First-principles data

1. the reactant complex of the gas-phase ligand exchange ZnCl2 + SiH2I2 → ZnClI + SiH2ClI, singlet: ωB97X-D3(BJ) distance between the Zn and Cl atoms whose bond is broken in the reaction 2.14 Å, MBO of the Zn–Cl bond that breaks in the reaction 1.00, distance between the Si and I atoms whose bond is broken in the reaction 2.42 Å, MBO of the Si–I bond that breaks in the reaction 1.12, Zn-I bond distance (bond that forms during the reaction) 2.95 Å, Zn-I MBO (bond formed on reaction) 0.24
2. complex of Rh(C2H5)2Cl with Zn(C2H5)Cl formed when Rh(C2H5)Cl2 and Zn(C2H5)2 exchange ligands in the gas phase, singlet: ωB97X-D3(BJ) Zn-Cl bond distance (bond that forms during the reaction) 2.26 Å, Zn-Cl MBO (bond formed on reaction) 0.63
3. the gas-phase ligand exchange ZnCl2 + SiH(CH3)3 → ZnHCl + SiCl(CH3)3: ωB97X-D3(BJ) d(Zn-Cl) for the reacting bond of reactant 1 2.08 Å, Mayer bond order of the first reactant's reacting zinc–chlorine bond 1.10, net charge on the Zn atom in reactant 1 by Hirshfeld partitioning 0.56 e, length of the reacting Si–H bond in the second reactant 1.49 Å, Mayer's bond order for the reacting silicon-hydrogen bond in the second-listed reactant 0.94, q_Hirshfeld(Si) in reactant 2 0.36 e